| Crystal | Symmetry | Functional | Calculated bandgap [eV] |
|---|---|---|---|
| CaRhGe3 | No. 107 | rSCAN | 0.00 |